{"compound": "Zn₃Al₅Au₄", "space_group": "P4̄2m, No. 111", "system": "neutral aluminum vacancy defect (VAl) (site 1 of 4), 24-atom simulation cell, with respect to the elemental phases", "method": "PBE", "formation enthalpy [eV]": 1.4}
{"compound": "SnTiMg₂O₆", "space_group": "R3, No. 146", "system": "neutral interstitial hydrogen atom (Hᵢ), 40-atom simulation cell, with respect to the elemental phases", "method": "PET-OMat-S (machine-learned potential)", "formation enthalpy [eV]": 0.5}